- BeNaP in P-6m2, hexagonal, (11-20) surface, 3.7-Å-thick slab: mTASK (remark: doubtful: the result may have an error that comes from the set-up or the analysis) theoretical band gap 3.08 eV
- As$_{2}$BaIrNi in I-4m2, tetragonal: PBEsol DOS within ~0.2 eV of E$_{F}$ 0.902 states/eV per atom